We ran r2SCAN+rVV10 with HSE06 band edges on the point defect Vac_Mg in ordered Mg0.25Hg0.75S (space group P-43m) (in the growth that favours it most) and found that its energy of defect formation with the Fermi level at the gap centre is 1.42 eV.
When the point defect Cu_Be in BeCu2SiSe4 (space group I-42m) (in the growth that favours it most) is calculated with r2SCAN with HSE06 band edges, the energy of defect formation with the Fermi level at the gap centre is -0.48 eV.
When the point defect Vac_Ba in BaZnP2O7 (barium zinc diphosphate) (space group P-1) (in the growth that favours it most) is calculated with r2SCAN with HSE06 band edges (remark: further charges may be stable), the energy of defect formation with the Fermi level at the gap centre is 0.29 eV.
We ran r2SCAN with HSE06 band edges on the point defect F_O in Pb4Zr3TiO12 (PZT 75/25) (space group P1) (site 1a at 0.5 0.91 0.01, in the growth that favours it most) (remark: further charges may be stable) and found that its energy of defect formation with the Fermi level at the gap centre is -0.14 eV.
We ran r2SCAN+rVV10 with HSE06 band edges on the point defect Sb_Y in YSbSe3 (space group P2_1/m) (in the growth that favours it most) (remark: further charges may be stable) and found that its energy of defect formation with the Fermi level at the gap centre is 0.01 eV.
We ran r2SCAN with HSE06 band edges on interstitial Hg in HgBeS2 (space group Pna21) (in the growth that favours it most) and found that its energy of defect formation with the Fermi level at the gap centre is 2.17 eV.
We ran r2SCAN+rVV10 with HSE06 band edges on Ba on Y's site in BaY2Te4 (space group Pnma) (site 4c at 0.06 0.25 0.39, in the growth that favours it most) and found that its energy of defect formation with the Fermi level at the gap centre is 0.71 eV.
We ran r2SCAN with HSE06 band edges on interstitial H in Ca5Si2O8(CO3) (space group P21/c) (in the growth that favours it most) (remark: further charges may be stable) and found that its energy of defect formation with the Fermi level at the gap centre is 1.24 eV.
When Se on As's site in ScAsS3 (space group Pnma) (in the growth that favours it most) is calculated with r2SCAN+rVV10 with HSE06 band edges, the energy of defect formation with the Fermi level at the gap centre is 0.95 eV.
We ran r2SCAN with HSE06 band edges on the point defect Cu_i in wurtzite boron monophosphide (space group P6_3mc) (in the growth that favours it most) and found that its energy of defect formation with the Fermi level at the gap centre is 4.42 eV.
When the point defect O_Te in RhGeTe3 (space group R-3) (in the growth that favours it most) is calculated with r2SCAN+rVV10 with HSE06 band edges, the energy of defect formation with the Fermi level at the gap centre is 2.98 eV.
When P on S's site in CuPt2S4 (space group P2/m) (site 4o at 0.28 0.27 0.23, in the growth that favours it most) is calculated with r2SCAN with HSE06 band edges, the energy of defect formation with the Fermi level at the gap centre is 1.31 eV.
We ran r2SCAN with HSE06 band edges on the point defect Mg_Zr in ZrMg6O8 (space group Fm-3m) (in the growth that favours it most) (remark: further charges may be stable; The perfect crystal gains by a distortion that a defect or a carrier set off in another calculation, so it is probably unstable at 0 K, and these numbers are for the undistorted form) and found that its energy of defect formation with the Fermi level at the gap centre is -0.89 eV.
When the point defect O_i in GeTe2O6 (space group P2_1/c) (in the growth that favours it most) is calculated with r2SCAN with HSE06 band edges (remark: further charges may be stable), the energy of defect formation with the Fermi level at the gap centre is 2.35 eV.
We ran r2SCAN+rVV10 with HSE06 band edges on the point defect Te_i in alpha-germanium(II) telluride (space group R3m) (in the growth that favours it most) and found that its energy of defect formation with the Fermi level at the gap centre is 2.92 eV.
When the point defect Vac_In in InMg2AgSe4 (space group I-42m) (in the growth that favours it most) is calculated with r2SCAN+rVV10 with HSE06 band edges (remark: further charges may be stable), the energy of defect formation with the Fermi level at the gap centre is 2.82 eV.